First-principles data

Formula  Space group  Case  Functional  Result
Li2Bi4Se7  P-3m1  -  r2SCAN+rVV10  D_calc 6.61 g/cm^3; energy relative to competing phases 50 meV per atom; cohesive energy 3.12 eV per atom; density of states at the Fermi level 0.08 per eV per atom
Ta3B  P4/mbm  -  r2SCAN meta-GGA  D_calc 15.58 g/cm^3; energy relative to competing phases 101 meV per atom; cohesive energy 7.88 eV per atom; density of states at the Fermi level 0.66 per eV per atom
NbV2Se2  P-3  double counting: fixed, bands: r2scan, kelvin: 600  r2SCAN+DMFT at 600 K with a fixed double counting, paramagnetic  DMFT bandgap E_g in the PM phase 0.0 eV; correlation-induced mass enhancement calculated with DMFT 1.42; γ per formula unit (DMFT) 11.1 mJ/(mol K²); largest long-lived local moment along one axis in paramagnetic DMFT 0.43 μ_B; largest instantaneous local magnetic moment along one axis from DMFT 1.99 μ_B
Ti2Ni3Bi3  Fddd  -  r2SCAN+rVV10  cell volume per atom 19.3 Å3/atom